At the DFT-HSE06 level, ordered Ba0.5Sr0.5RuO3 (Amm2, #38) (uniaxially strained by +1.5% along [100]) shows a largest on-site spin moment of 1.184 μ_B.

At the DFT-PBE level, B2 rhodium aluminide (external pressure of 2.5 GPa) shows a DOS near EF (about ±0.2 eV) of 0.277 states/eV per atom and a Fermi-surface average of vF of 5.562 10⁵ m/s.

According to DFT-r2SCAN, 2H-ScCuO2 (P63/mmc, #194) (+2.4% equibiaxial strain in (10-10)) has a lowest Γ-point phonon frequency excluding acoustic modes (imaginary reported as negative) of 64.85 cm⁻¹.

At the DFT-PBE level, Hf2N2S (P63/mmc, #194) shows an orientationally averaged effective hole mass (harmonic average) of 0.436 m_e, a Hill-averaged shear modulus GH of 76.05 GPa, a Young's modulus (Voigt–Reuss–Hill average) of 198.7 GPa, an elastic constant C11 of 284.4 GPa and an elastic constant C12 of 155.2 GPa.

At the DFT-PBEsol level, ordered LiInSe0.5S1.5 (C2, #5) shows an electron band mass of 0.26 m_e.

According to vdW-DF-C09, Al8BC5 (R-3m, #166) (remark: doubtful) has a DOS near EF (about ±0.4 eV) of 0.168 states/eV per atom.

At the DFT-r2SCAN level, LaLuSc2O6 (R32) shows an electron band mass of 0.75 m_e.

At the DFT-PBE level, a sheet of VTe2 shows a net magnetization of 0.33 μ_B/atom.